| crystal | symmetry | case | method | E$_f$ [eV per atom] |
|---|---|---|---|---|
| Ba$_x$Ca$_{1-x}$O (x = 0.631) | Fm$\bar{3}$m | disordered solid solution | DFT (r2SCAN) | -2.84 |
| Fe0.733Ni0.267B | Cmcm | random alloy | DFT (r2SCAN) | -0.24 |
| LaCu$_x$Al$_{1-x}$O$_3$ (x = 0.5) | R$\bar{3}$c | disordered solid solution | DFT (r2SCAN) | -2.92 |
| WSc$_2$O$_6$ | P4$_2$/mnm | - | DFT (r2SCAN) | -3.20 |
| SnCoBr$_6$ | C2/c | - | r²SCAN+U+rVV10 | -0.73 |
| Ti$_x$Zr$_{1-x}$Si$_2$ (x = 0.75) | Cmcm | disordered solid solution | DFT (r2SCAN) | -0.55 |
| Ti0.75Zr2.25Si | P42/n | random alloy | DFT (r2SCAN) | -0.54 |
| Ti$_x$Zr$_{1-x}$O$_2$ (x = 0.75) | Pbca | disordered solid solution | DFT (r2SCAN) | -3.39 |
| Mn$_2$Ba$_3$O$_8$ | R$\bar{3}$m | - | r²SCAN+U | -2.46 |
| Ba$_x$Ca$_{1-x}$O (x = 0.492) | Fm$\bar{3}$m | disordered solid solution | DFT (r2SCAN) | -2.89 |
| Zr$_3$IBr$_7$ | P3m1 | - | r²SCAN+rVV10 | -1.52 |
| V$_x$Ge$_{1-x}$O$_2$ (x = 0.25) | P4$_2$/mnm | disordered solid solution | r²SCAN+U | -2.05 |
| Bi$_3$RhMn | Cmmm | - | r²SCAN+rVV10 | -0.16 |
| AlZnSbTe | R3m | - | r²SCAN+rVV10 | -0.38 |
| Hf0.733Zr0.267N | Fm-3m | random alloy | DFT (r2SCAN) | -1.90 |
| Nb$_{0.75}$Mo$_{2.25}$B$_2$ | P4/mbm | disordered solid solution | DFT (r2SCAN) | -0.49 |